Simulation summary

Rb₂RhInH₆ (space group Fm-3m, #225)
functional: HSE06 hybrid DFT
E_f: -0.23 eV/atom

BaLaNi₂P₂ (space group P6₃/mmc, #194)
functional: r2SCAN meta-GGA
E_f: -1.08 eV/atom

Cs₂PbVBr₆ (space group Fm-3m, #225)
functional: r2SCAN+U+rVV10
E_f: -1.51 eV/atom

TlIn₅S₈ (space group C2/m, #12)
functional: r2SCAN+rVV10
E_f: -0.76 eV/atom

K₂CN₂ (space group P2₁, #4)
functional: r2SCAN meta-GGA
E_f: -0.57 eV/atom

AgInTe (space group Pnma, #62)
functional: r2SCAN meta-GGA
E_f: -0.15 eV/atom

Bi₂Ti₃As₂O₁₂ (space group R3, #146)
functional: r2SCAN meta-GGA
E_f: -2.21 eV/atom

Li₁₀B₈C (space group P-6m2, #187)
functional: r2SCAN meta-GGA
E_f: -0.20 eV/atom

SrGeS₂ (space group P2₁, #4)
functional: r2SCAN meta-GGA
E_f: -1.39 eV/atom

Th3Be2Ge3H (space group P-62m)
functional: r2SCAN meta-GGA
E_f: -0.71 eV/atom

K₂TiMoO₆ (space group P4mm, #99)
functional: r2SCAN meta-GGA
E_f: -2.53 eV/atom

Cs₂RbAg₃As₂ (space group R-3m, #166)
functional: r2SCAN+rVV10
E_f: -0.41 eV/atom